Calculated properties

According to r2SCAN+rVV10, a surface Al atom (bonded to 3 O and F, and to Cl of the adsorbate; 3.0 Å below the adsorbate-free surface's top heavy atom) beside intact adsorbed TiCl4 on amorphous Al2O3 with 7.2 F per nm² (coverage 0.90 per nm²) (remark: one small patch, and a learned potential made the glass; the surface is metastable, as it has a lower form; partly dissociated, with a bond stretched by over 18%; a bond of the surface opens) has a shortest Al-O bond distance of 1.76 Å, an Al-O bond length (max) of 1.84 Å, a bond distance R(Al–F) of 1.90 Å and a surface–adsorbate Al–Cl bond length of 2.30 Å.